Simulation summary

Calculations on LaRhGe2 [Cmcm] (r2SCAN structure, axes c < a < b) with PBEsol + Boltzmann transport with a constant mean free path (remark: the same calculation in r2SCAN missed its lab check; a component's sign depends on the scattering that is assumed; so anisotropic that a polycrystal's value can lie far from the mean) yield a weak-field ordinary Hall coefficient at 295 K with the magnetic field along the a axis of 4.15 ×10⁻¹⁰ m³/C, an ordinary Hall coefficient for B ∥ b and ω_cτ ≪ 1 at 295 K (R_H < 0 for electrons) of -0.515 ×10⁻¹⁰ m³/C, an ordinary weak-field Hall coefficient at 295 K with the field along the c axis (negative for electron-like carriers) of 2.35 ×10⁻¹⁰ m³/C and an ordinary ⟨R_H⟩ (295 K, B → 0, orientation average) of 2.00 ×10⁻¹⁰ m³/C.
With HSE06 + Boltzmann transport with a constant mean free path, we obtain for heazlewoodite-type Ni₃Se₂ (r2SCAN structure) (remark: the same calculation in r2SCAN missed its lab check) a weak-field ordinary Hall coefficient at 295 K with the magnetic field along the a axis of -1.46 ×10⁻¹⁰ m³/C, an ordinary weak-field Hall coefficient at 295 K with the field along the c axis (negative for electron-like carriers) of -1.65 ×10⁻¹⁰ m³/C and an ordinary ⟨R_H⟩ (295 K, B → 0, orientation average) of -1.52 ×10⁻¹⁰ m³/C.
Calculations on Ag₂Na [Fd3̄m] (r2SCAN structure) with PBEsol + Boltzmann transport with a constant mean free path (remark: the same calculation in r2SCAN missed its lab check) yield an ordinary R_H at 295 K (low-field limit, negative if electron-like) of -1.73 ×10⁻¹⁰ m³/C.
Calculations on NiSrGe₂ [Cmcm] (r2SCAN structure, axes c < a < b) with r2SCAN + Boltzmann transport with a constant mean free path (remark: this method missed its lab check; a component's sign depends on the scattering that is assumed; so anisotropic that a polycrystal's value can lie far from the mean) yield a weak-field ordinary Hall coefficient at 295 K with the magnetic field along the a axis of 2.46 ×10⁻¹⁰ m³/C, an ordinary Hall coefficient for B ∥ b and ω_cτ ≪ 1 at 295 K (R_H < 0 for electrons) of -0.389 ×10⁻¹⁰ m³/C, an ordinary weak-field Hall coefficient at 295 K with the field along the c axis (negative for electron-like carriers) of 0.690 ×10⁻¹⁰ m³/C and an ordinary ⟨R_H⟩ (295 K, B → 0, orientation average) of 0.920 ×10⁻¹⁰ m³/C.
Calculations on MoAs₂ [C2/m] (r2SCAN structure, axes b < c < a) with LAK + Boltzmann transport with a constant mean free path (remark: the same calculation in r2SCAN missed its lab check; a component's sign depends on the scattering that is assumed; so anisotropic that a polycrystal's value can lie far from the mean) yield an ordinary ⟨R_H⟩ (295 K, B → 0, orientation average) of -1.33 ×10⁻¹⁰ m³/C.
With LAK + Boltzmann transport with a constant mean free path, we obtain for Laves phase Bi₂Cs (r2SCAN structure) (remark: the same calculation in r2SCAN missed its lab check; without dispersion, so weakly bound layers or chains may lie too far apart) an ordinary R_H at 295 K (low-field limit, negative if electron-like) of -0.442 ×10⁻¹⁰ m³/C.
Calculations on AlWB MAB phase (r2SCAN structure, axes c < a < b) with HSE06 + Boltzmann transport with a constant mean free path (remark: the same calculation in r2SCAN missed its lab check; a component's sign depends on the scattering that is assumed; so anisotropic that a polycrystal's value can lie far from the mean) yield a weak-field ordinary Hall coefficient at 295 K with the magnetic field along the a axis of -17.4 ×10⁻¹⁰ m³/C, an ordinary Hall coefficient for B ∥ b and ω_cτ ≪ 1 at 295 K (R_H < 0 for electrons) of -6.83 ×10⁻¹⁰ m³/C, an ordinary weak-field Hall coefficient at 295 K with the field along the c axis (negative for electron-like carriers) of -8.68 ×10⁻¹⁰ m³/C and an ordinary ⟨R_H⟩ (295 K, B → 0, orientation average) of -11.0 ×10⁻¹⁰ m³/C.
Calculations on Ir₅Mg₂B₂As [P4/mbm] (r2SCAN structure) with LAK + Boltzmann transport with a constant relaxation time (remark: the same calculation in r2SCAN missed its lab check on Hall coefficients for a constant mean free path; may not be converged; so anisotropic that a polycrystal's value can lie far from the mean) yield a weak-field ordinary Hall coefficient at 295 K with the magnetic field along the a axis of 1.02 ×10⁻¹⁰ m³/C, an ordinary weak-field Hall coefficient at 295 K with the field along the c axis (negative for electron-like carriers) of -6.22 ×10⁻¹⁰ m³/C and an ordinary ⟨R_H⟩ (295 K, B → 0, orientation average) of -1.39 ×10⁻¹⁰ m³/C.
With PBEsol + Boltzmann transport with a constant relaxation time, we obtain for A15 OsMo₃ [Pm3̄n] (r2SCAN structure) (remark: the same calculation in r2SCAN missed its lab check on Hall coefficients for a constant mean free path; the mean Hall coefficient's sign depends on the scattering that is assumed) an ordinary R_H at 295 K (low-field limit, negative if electron-like) of -1.08 ×10⁻¹⁰ m³/C.
With r2SCAN + SOC + Boltzmann transport with a constant mean free path, we obtain for CoNb₄Si [P4/mcc] (r2SCAN structure) (remark: the same calculation in r2SCAN missed its lab check; a component's sign depends on the scattering that is assumed) a weak-field ordinary Hall coefficient at 295 K with the magnetic field along the a axis of 2.98 ×10⁻¹⁰ m³/C, an ordinary weak-field Hall coefficient at 295 K with the field along the c axis (negative for electron-like carriers) of 0.237 ×10⁻¹⁰ m³/C and an ordinary ⟨R_H⟩ (295 K, B → 0, orientation average) of 2.07 ×10⁻¹⁰ m³/C.
With PBEsol + Boltzmann transport with a constant relaxation time, we obtain for In₂PdLa [Cmcm] (r2SCAN structure, axes a < c < b) (remark: the same calculation in r2SCAN missed its lab check on Hall coefficients for a constant mean free path; a component's sign depends on the scattering that is assumed) a weak-field ordinary Hall coefficient at 295 K with the magnetic field along the a axis of 0.217 ×10⁻¹⁰ m³/C, an ordinary Hall coefficient for B ∥ b and ω_cτ ≪ 1 at 295 K (R_H < 0 for electrons) of -1.66 ×10⁻¹⁰ m³/C, an ordinary weak-field Hall coefficient at 295 K with the field along the c axis (negative for electron-like carriers) of 3.58 ×10⁻¹⁰ m³/C and an ordinary ⟨R_H⟩ (295 K, B → 0, orientation average) of 0.715 ×10⁻¹⁰ m³/C.
With r2SCAN + Boltzmann transport with a constant relaxation time, we obtain for hexagonal Cu₃P (r2SCAN structure) (remark: this method missed its lab check on Hall coefficients for a constant mean free path; a component's sign depends on the scattering that is assumed) a weak-field ordinary Hall coefficient at 295 K with the magnetic field along the a axis of -8.53 ×10⁻¹⁰ m³/C, an ordinary weak-field Hall coefficient at 295 K with the field along the c axis (negative for electron-like carriers) of 56.1 ×10⁻¹⁰ m³/C and an ordinary ⟨R_H⟩ (295 K, B → 0, orientation average) of 13.0 ×10⁻¹⁰ m³/C.